Computed values

compound & symmetry & case & method & result \\
\hline
Cs5Sr2BiSb2 & I4mm & (100) surface, 12.0 Å film & PBE & E$_{surf}$ 0.21 J m-2 \\
NaHF$_{2}$ & I4/mcm & Mg$_\text{Na}$, substitution level 1/8 & BLYP+D3 & substitution energy E$_{sub}$ 1.99 eV \\
ZrHf$_{2}$GeSi$_{2}$N$_{8}$ & C2 & - & AM05 & CBM effective mass 0.63 mₑ \\
ZnMgSe$_{2}$ & R3m & - & PET-OMAD-S (machine-learned potential) & E$_{form}$ -0.92 eV per atom \\
W3Ge2Si4 & - & (100) film, about 12 Å thick ({112} on the underlying tetragonal axes), with V for the outermost Si & revPBE & DOS within ~0.2 eV of E$_{F}$ 0.475 states/eV per atom \\
MnP-type NiGe(001) & - & 5.8 Å thick layer & PBE & E$_{surf}$ 1.31 J m-2 \\
InCuPI(11-20) & R3m & 6.2 Å thick layer & HSE06+D4 & EA 4.04 eV \\
Sb4SeTe5 & Cm & - & PBE+D3(BJ) & atomic volume 30.6 A^3/atom \\